When antisite molybdenum on the selenium sublattice (Mo_Se) in 2H-MoSe₂ in P6₃/mmc (at the chemical potential limit most favorable to the defect) is calculated with r2SCAN+rVV10 with HSE06 band edges, the charge-state +2 formation energy (EF at the VB maximum) is 3.53 eV, the charge-state +1 formation energy (EF at the VB maximum) is 3.33 eV, the charge-state 0 formation energy (EF at the VB maximum) is 3.63 eV and the charge-state -2 formation energy (EF at the VB maximum) is 7.01 eV.